Calculated properties

| Crystal | Case | Functional | Remark | Quadrupole interaction constant C_Q of the ⁷¹Ga nucleus [MHz] |
|---|---|---|---|---|
| amorphous Ga-Zn oxide (Ga:Zn = 5:1) | Ga atom (bonded to 4 O; 3.38 Å from the defect) at interstitial H (charge +1; as a hydroxyl; nearest metals Ga at 2.3 Å, Ga at 2.3 Å, Ga at 2.5 Å, Ga at 3.3 Å and Ga at 3.3 Å) | LAK on r2SCAN geometries | such values missed their lab check; a learned potential made the glass | 19.0 |